Crystal, Case, Functional, Remark, Result
amorphous SiO2 surface with an OH density of 4.1 nm⁻², "reaction O-H* + Ru(tmm)(CO)3 → O-Ru(CO)3(tmm·H)* (Ru(tmm)(CO)3 = tricarbonyl(trimethylenemethane)ruthenium) at a full inhibitor layer of butyltrihydroxysilane (bound by Si(nBu)(OH)3 + H* → SiC4H11O2* + H2O; 2.8 per nm²), 1.45 nm² cell, gas at 10 Pa", transition-state theory on HSE06-D3(BJ)//r²SCAN+rVV10, "not checked against measurements; from a constrained structure, not a true saddle; one patch of a glass that a learned potential made; the slab has a lower form; the true top may be higher; with estimated vibrations", "k_B T² d ln k/dT for the reaction from the adsorbed state at 250 °C 0.67 eV; lg(k/s⁻¹) for the reaction starting from the adsorbed state, 250 °C 5.5; log10(k_rev/s⁻¹) at 250 °C 11.4; log10 of the forward turnover frequency in s⁻¹ at 250 °C, neglecting the reverse reaction -2.5"
a-Si3N4 with 4.3 NH2/nm² and 4.3 NH/nm², "reaction NH2* + EtSH → SEt* + NH3 (EtSH = ethanethiol), 1.16 nm² cell, gas at 10 Pa", transition-state theory on optB88-vdW//r²SCAN+rVV10, r2SCAN+rVV10 missed its lab check on sticking probabilities; its edge-sharing tetrahedra may be unusually reactive; one patch of a glass that a learned potential made; the slab has a lower form, "k_B T² d ln k/dT for the reaction from the adsorbed state at 250 °C 1.14 eV; lg(k/s⁻¹) for the reaction starting from the adsorbed state, 250 °C 0.8; log10(k_rev/s⁻¹) at 250 °C 0.5; log10 of the reactive sticking coefficient at 250 °C -9.6"